Formula; Method; Interface spacing [Å]
Na2O(110) (antifluorite structure)/Cu(111) interface; r2SCAN+rVV10; 2.38
Al2O3(100) (β-gallia structure)/Tl(0001) interface; r2SCAN+rVV10; 3.17
Ni(001) on TaN(110) (rock salt structure); r2SCAN+rVV10; 1.94
Cu3Au(111) on HfSiO4(100) (zircon structure); r2SCAN+rVV10; 2.02
MgO(001) (rock salt structure)/Zn(0001) interface; r2SCAN+rVV10; 2.83
Cu(001) on CaO(110) (rock salt structure); r2SCAN+rVV10; 2.27
Sc2O3(110) (bixbyite structure)/CuAu(101) interface; r2SCAN+rVV10; 2.07
Ta(110) on Y2O3(110) (bixbyite structure); r2SCAN+rVV10; 2.26